compound; symmetry; system; functional; remark; result
MoTe₂; -; free-standing 2D crystal, -0.8% in-plane uniaxial strain perpendicular to the shortest lattice vector; r²SCAN; without LO-TO splitting; highest zone-center phonon 293 cm⁻¹
TaMo6; Fmmm; -; EAM (force field); -; bulk modulus 254 GPa
trigonal AlBN₂; P3m1; -; GGA-PBEsol; -; "lowest optical phonon at the zone centre (negative if imaginary) 301.5 cm⁻¹; mean electronic relative permittivity 4.936; long-wavelength refractive index (mean over directions) 2.222; birefringence (extraordinary less ordinary index) 0.004"
Si5C; I-4m2; -; LDA; -; density of states within about 0.2 eV of the Fermi level 0.053 states/eV per atom
monoclinic ordered Hf₀.₂₅Ti₀.₇₅Si₀.₇₅Ge₀.₂₅; Pm; -; GGA-PBEsol; -; formation energy -0.8 eV per atom
monoclinic PtPdCo₂; C2/m; -; MACE-MPA-0 (machine-learned potential); -; "shear modulus (Hill average) 92.76 GPa; Young's modulus (Hill average) 240.0 GPa; Poisson's ratio (Hill average) 0.294; longitudinal speed of sound in a polycrystal 4.983 km/s; transverse speed of sound in a polycrystal 2.693 km/s; elastic Debye temperature 374.8 K"
tetragonal LaNdCuO₄; I4mm; uniaxial [110] strain of -0.8%; GGA-PBE; doubtful; energy relative to the unstrained cell 1.004 meV/atom
trigonal Pb₃HfZrTiO₉; P3m1; under biaxial strain of -1% in the (0001) plane; GGA-PBEsol; -; electron effective mass 1.23 electron masses
monoclinic Fe₃NiSb₄; P2/m; -; GGA-PBEsol; doubtful; mean distance from the Sb site to its first shell of neighbours 2.697 Å
HfSn₂S₅Se; -; free-standing 2D crystal, +0.75% equibiaxial in-plane strain; MACE-MPA-0 (machine-learned potential); -; "energy relative to the unstrained cell 1.181 meV/atom; mean in-plane stress, positive in tension 0.617 N/m"
tetragonal KTi₂CP; P4mm; under biaxial strain of -2.25% in the (110) plane; GGA-PBEsol; -; "lattice constant a 4.002 Å; lattice constant c 6.464 Å; density 2.854 g/cm³; mean distance to the nearest neighbour 2.286 Å; shortest distance from C to its first shell of neighbours 2.068 Å; longest distance from C to its first shell of neighbours 2.068 Å"
Laves phase KBi₂; -; -; PET-OMat-S (machine-learned potential); -; formation energy -0.3 eV per atom